DFT results

rev-vdW-DF2 predicts that SiH3N(CH3)2 adsorbed on Co/Si-terminated CoSi(100) precovered with 13.7 Si per nm² (1.17 nm² cell) has a shortest N–Si bond length between adsorbate and surface of 2.03 Å, an adsorbate C–N bond length of 1.49 Å, an adsorbate N–Si bond length of 1.84 Å and a max. Si-H bond length (adsorbate) of 1.50 Å.